| Formula | Theory | Remark | Result |
|---|---|---|---|
| magnesium(0001) on top of yttrium fluoride (010) | r2SCAN+rVV10 with HSE06 band edges | - | electron barrier 2.70 eV |
| a-Y0.8Pr0.2O1.5/1L molybdenum disulfide gate stack | r2SCAN with hybrid band edges | a learned potential made the glass; this method failed its lab check; 4f levels left out | electron barrier 3.466 eV; hole barrier -0.124 eV |
| CuAu(101) on top of yttrium oxide (110) | r2SCAN+rVV10 with HSE06 band edges | - | electron barrier 2.69 eV |
| titanium nitride (001) on top of lanthanum scandate (001) | r2SCAN+rVV10 with HSE06 band edges | - | electron barrier 1.69 eV |
| cadmium(0001) on top of β-gallia-structured alumina(100) | r2SCAN+rVV10 with HSE06 band edges | - | electron barrier 2.43 eV |
| BeCu on ZnO(10-10) | r2SCAN with HSE06 band edges | this method failed its lab check | electron barrier -0.37 eV; hole barrier 2.87 eV |
| Fm-3m lanthanum monoselenide (100) contact to F-43m gallium phosphide (100) | r2SCAN+rVV10 with HSE06 band edges | this method failed a lab check: a barrier's change between two metals on one substrate | electron barrier 1.11 eV; hole barrier 1.10 eV |
| a-Nb2Zr2O9/1L tungsten diselenide gate stack | r2SCAN with hybrid band edges | a learned potential made the glass; this method failed its lab check | electron barrier 0.132 eV; hole barrier 3.449 eV |
| Mo3S4 on a β-Ga2O3(001) substrate | r2SCAN with HSE06 band edges | this method failed its lab check | electron barrier 0.30 eV; hole barrier 3.89 eV |
| a-Ti0.8Nd0.2O1.9/gallium nitride gate stack | r2SCAN with hybrid band edges | a learned potential made the glass; this method failed a lab check: barrier for electrons; 4f levels left out | electron barrier 0.722 eV |
| chromium(110)/1L hafnium disulfide | r2SCAN+rVV10 with HSE06 band edges | this method failed a lab check: a barrier's change between two contacts, against spectra | electron barrier 0.464 eV; hole barrier 1.589 eV |
| HfNi2Ga on a zinc selenide (110) substrate | r2SCAN with HSE06 band edges | this method failed its lab check | electron barrier 0.89 eV; hole barrier 1.40 eV |
| Fd-3m YPt2(110) contact to Fd-3m gadolinium stannate (110) | r2SCAN+rVV10 with HSE06 band edges | this method failed a lab check: a barrier's change between two metals on one substrate; 4f levels left out | electron barrier 0.90 eV; hole barrier 3.65 eV |
| RhSi on diamond(111) | r2SCAN with HSE06 band edges | this method failed its lab check | electron barrier 4.41 eV; hole barrier 0.88 eV |
| YGa on a zinc oxide (0001) substrate | r2SCAN with HSE06 band edges | this method failed its lab check | electron barrier -0.48 eV; hole barrier 2.98 eV |
| P63/mmc tungsten diboride (0001) contact to Fd-3m zinc gallate (111) | r2SCAN+rVV10 with HSE06 band edges | this method failed a lab check: a barrier's change between two metals on one substrate | electron barrier 0.36 eV; hole barrier 4.06 eV |
| interface of CoSi2(111) on Si(111), type A | HSE06 hybrid DFT | an idealized interface; the same calculation in r2SCAN failed its lab check | electron barrier 0.30 eV; hole barrier 0.86 eV |
| holmium on an aluminum arsenide (110) substrate | r2SCAN with HSE06 band edges | this method failed a lab check: a barrier's change between two contacts on one III–V crystal; this method failed a lab check: a barrier's change between two nitrides or other such compounds on Si or Ge; 4f levels left out | electron barrier 0.80 eV; hole barrier 1.19 eV |
| RhGa on β-Ga2O3(010) | r2SCAN with HSE06 band edges | this method failed its lab check | electron barrier 0.40 eV; hole barrier 3.79 eV |
| trinickel silicide on a germanium(100) substrate | r2SCAN with HSE06 band edges | - | electron barrier 0.62 eV; hole barrier 0.03 eV |
| niobium nitride (100)/1L gallium(II) sulfide | r2SCAN+rVV10 with HSE06 band edges | this method failed a lab check: a barrier's change between two contacts, against spectra | electron barrier 0.328 eV; hole barrier 2.946 eV |
| Pt3Sn(111) on PbO(001) (litharge structure) | r2SCAN+rVV10 with HSE06 band edges | - | electron barrier 0.82 eV |
| lanthanum monosilicide on a zinc oxide (0001) substrate | r2SCAN with HSE06 band edges | this method failed its lab check | electron barrier -1.16 eV; hole barrier 3.65 eV |
| Pm-3n Nb3Au(110) contact to F-43m TiPtGe(110) | r2SCAN+rVV10 with HSE06 band edges | this method failed a lab check: a barrier's change between two metals on one substrate | electron barrier 0.98 eV; hole barrier 0.53 eV |
| Fd-3m LuIr2(111) on R-3c Al2O3(01-12) | r2SCAN+rVV10 with HSE06 band edges | this method failed a lab check: a barrier's change between two metals on one substrate | electron barrier 3.69 eV; hole barrier 4.50 eV |
| nickel germanide on a zinc telluride (001) substrate | r2SCAN with HSE06 band edges | this method failed a lab check: a barrier's change between two contacts on one III–V crystal; this method failed a lab check: a barrier's change between two nitrides or other such compounds on Si or Ge | electron barrier 1.12 eV; hole barrier 0.84 eV |
| CoPt3 on a zinc oxide (000-1) substrate | r2SCAN with HSE06 band edges | this method failed its lab check | electron barrier 0.45 eV; hole barrier 2.05 eV |
| scandium diboride on a germanium(100) substrate | r2SCAN with HSE06 band edges | this method failed its lab check | electron barrier 0.52 eV; hole barrier 0.14 eV |
| Pt2Ge on diamond(110) | r2SCAN with HSE06 band edges | this method failed its lab check | electron barrier 4.09 eV; hole barrier 1.21 eV |
| K on CdSe(10-10) | r2SCAN with HSE06 band edges | this method failed a lab check: a barrier's change between two contacts on one III–V crystal; this method failed a lab check: a barrier's change between two nitrides or other such compounds on Si or Ge | electron barrier -0.87 eV; hole barrier 2.28 eV |
| amorphous Al0.6Sc0.4O0.91N0.39 on monolayer WSe2 | r2SCAN with hybrid band edges | a learned potential made the glass; this method failed its lab check | electron barrier 1.585 eV; hole barrier 1.494 eV |
| Pnma hafnium monosilicide (110) contact to Ia-3 gadolinium oxide (110) | r2SCAN+rVV10 with HSE06 band edges | this method failed a lab check: a barrier's change between two metals on one substrate; 4f levels left out | electron barrier 1.06 eV; hole barrier 4.33 eV |